DFT results

According to DD-RSH-CAM, N on O's site in beta-TaON (P21/c) (remark: further charges may be stable) has a charge-state transition level (3+/-) referenced to the VBM of 1.22 eV and a charge-state transition level (3+/-) under the CBM of 2.16 eV.
According to r2SCAN, the (110) facet of BaBi$_{2}$Nb$_{2}$O$_{9}$ (I4/mmm, No. 139) (top layer half a plane of O, then BaBi$_{2}$Nb$_{2}$O$_{3}$, from the bulk band edges) has a valence band maximum below the vacuum level of 6.45 eV.
According to HSE06, interstitial H diffusion in orthorhombic N$_{2}$OSi$_{2}$ (q = +1) has a ΔE$_{m}$ ([0 0 1] direction) of 1.59 eV.
At the r2SCAN level, a neutral Ca vacancy in Ca2Ti3O8 (C2/m) (Ca-rich) shows a formation energy of 10.34 eV.
According to HSE06, interstitial H in BaZn3Sn4O12 (Im-3) has a charge-state transition level (+/0) referenced to the VBM of 2.95 eV and a charge-state transition level (+/0) under the CBM of 0.00 eV.
According to r2SCAN+rVV10, the (001) facet of HgIn$_{4}$SeTe$_{2}$ (P2/m, No. 10) (top layer HgTe, then 2 In and, on the other side, top layer 2 In, then TeSe) has an average surface energy of 0.50 J m-2 and a mean direction-averaged surface stress (tensile positive) of 0.4 N/m.
At the r2SCAN+U level, the (100) facet of Gd$_{5}$O$_{12}$V$_{2}$ (C2, No. 5) (top layer 2 Gd, then 4 O) shows a surface relaxation Δz of the outer Gd atoms (relative to the slab center, outward positive) of -0.25 Å.
At the r2SCAN level, the (001) facet of BaMg$_{2}$O$_{7}$Si$_{2}$ (C2/c, No. 15) (top layer MgO, then O, from the bulk band edges) shows an EA of 0.88 eV.
At the r2SCAN+rVV10 level, the (101) facet of Ba$_{4}$OP$_{2}$ (I4/mmm, No. 139) (top layer BaO, then Ba, from the bulk band edges) shows an EA of 1.33 eV.
According to r2SCAN, C on O's site next to S on O's site in beta-Ga2O3 (C2/m) (remark: C_O–S_O(+6) may not be converged; C_O–S_O(+4) may not be converged; the host may rearrange around C_O–S_O(+4); the host may rearrange around C_O–S_O(+6)) has a charge-state transition level (6+/4+) referenced to the VBM of 0.48 eV.
According to r2SCAN+rVV10, a neutral Tm vacancy in Tm2Te3 (Fddd) (site 16g at 0.12 0.12 0.38, Tm-rich) has a formation energy without structural relaxation of 6.47 eV.
At the PBE0 level, Mg on Si's site next to N on O's site in alpha-quartz SiO2 (P3221) (remark: Mg_Si–N_O can rearrange into a lower defect) shows a charge-state transition level (2+/+) referenced to the VBM of 2.36 eV, a charge-state transition level (+/0) referenced to the VBM of 2.76 eV, a charge-state transition level (0/-) referenced to the VBM of 3.88 eV and a charge-state transition level (-/2-) referenced to the VBM of 5.12 eV.